At the LC-ωPBE level, trigonal Li₂AgAl₃Te₆ (#157) shows an atomic volume of 25 Å³ per atom.
At the SG4 level, trigonal Mg₂HgZn₅Se₈ (#156) shows an E_form of -0.7 eV atom⁻¹.
At the DFT (PBEsol) level, pyrochlore lutetium titanate (under biaxial strain of +0.5% in the (001) plane) shows an atomic volume of 11 Å³ per atom.
At the DFT (PBEsol) level, tetragonal AgAuZnGeTe₄ (#82) shows a lowest zone-center optical phonon frequency (negative if imaginary) of 23.62 cm-1.